| crystal | space group | method | volume per atom [Å^3/atom] |
|---|---|---|---|
| Hf2CS MAX phase | P63/mmc | r2SCAN | 15 |
| ScReZn | R3m, #160 | r2SCAN | 17 |
| Ni<sub>6</sub>Sb<sub>2</sub>O<sub>11</sub> | P-1, #2 | r²SCAN+U | 11 |
| MnAu<sub>2</sub> | I4/mmm, #139 | r2SCAN | 17 |